1T-PtTe2, Ag(Pt), 1 in 9 / HSE06 / substitution energy E_sub 1.78 eV
Pd5Fe (010) surface (Cmmm), 11.4 Å film / PBEsol / average distance from each atom to its closest neighbor 2.652 Å / vertical distance between the film's topmost and bottommost nuclei 9.393 Å / separation of the closest pair of atoms 2.623 Å
Sn4GeSSe9 (Cm), isolated sheet, 1 layer / optB88-vdW / calculated Eg^dir 0.549 eV
Sr4MnSnO8 (P4/mmm) / r2SCAN (remark: not the ground state) / lattice constant a 3.937 Å / unit cell dimension c 12.54 Å